Crystal	Symmetry	Case	Theory	Remark	Transverse orbital magnetoresistance Δρ/ρ (averaged over three axes, with field times mean free path at 100 T nm) [%]	Transverse orbital magnetoresistance Δρ/ρ (averaged over three axes, with field times mean free path at 1000 T nm) [%]	Longitudinal orbital magnetoresistance Δρ/ρ (averaged over three axes, with field times mean free path at 100 T nm) [%]	Longitudinal orbital magnetoresistance Δρ/ρ (averaged over three axes, with field times mean free path at 1000 T nm) [%]
Au2LaSi2	I4/mmm, tetragonal	r2SCAN structure	LAK + Boltzmann transport with a constant mean free path	not checked against measurements	0.55	23	0.46	21
B2 OsZr	-	r2SCAN structure	r²SCAN + SOC + Boltzmann transport with a constant mean free path	not checked against measurements	0.82	45	0.043	0.86
AlGeNa	P4/nmm, tetragonal	r2SCAN structure	LAK + Boltzmann transport with a constant mean free path	not checked against measurements	6.7	160	1.8	14
B2 AuZn	Pm-3m	r2SCAN structure	LAK + Boltzmann transport with a constant mean free path	not checked against measurements; the lattice has imaginary phonons at 295 K in one or more functionals	0.38	15	0.15	5.9
HfReSi	P-62m, hexagonal	r2SCAN structure	r²SCAN + Boltzmann transport with a constant mean free path	not checked against measurements	1.1	32	0.66	12
HfOsSi	P-62m, hexagonal	r2SCAN structure	r²SCAN + SOC + Boltzmann transport with a constant mean free path	not checked against measurements	2.1	59	1.1	19
NV3Zn2	P4_132, cubic	r2SCAN structure	HSE06 + Boltzmann transport with a constant mean free path	not checked against measurements; this method found a gap on its coarse mesh, which may be false	5.0	140	3.3	54
Nb3Si2	P4/mbm, tetragonal	r2SCAN structure	PBEsol + Boltzmann transport with a constant mean free path	not checked against measurements	2.2	40	1.0	15
MgP4Rh6	P-6m2, hexagonal	r2SCAN structure	r²SCAN + Boltzmann transport with a constant mean free path	not checked against measurements	3.1	78	1.7	25
HgPPd5	P4/mmm, tetragonal	r2SCAN structure	LAK + Boltzmann transport with a constant mean free path	not checked against measurements	1.4	43	0.71	17
Ni2SbTe2	P6_3/mmc, hexagonal	r2SCAN structure	HSE06 + Boltzmann transport with a constant mean free path	not checked against measurements; without dispersion, so weakly bound layers or chains may lie too far apart	1.6	47	0.44	5.8
Nb2OsB2	P4/mnc	r2SCAN structure	r²SCAN + SOC + Boltzmann transport with a constant mean free path	not checked against measurements	3.2	86	1.4	21
Sr4Bi3	I-43d	r2SCAN structure	PBEsol + Boltzmann transport with a constant mean free path	not checked against measurements; without dispersion, so weakly bound layers or chains may lie too far apart	0.77	13	0.72	7.7
IrSc2	Fd-3m, cubic	r2SCAN structure	r²SCAN + Boltzmann transport with a constant mean free path	not checked against measurements	2.7	61	1.3	17
YCuPb	P63mc	r2SCAN structure	PBEsol + Boltzmann transport with a constant mean free path	not checked against measurements	1.0	68	0.18	6.3
AuGaLi2	F-43m, cubic	r2SCAN structure	r²SCAN + SOC + Boltzmann transport with a constant mean free path	not checked against measurements	0.34	15	0.27	8.8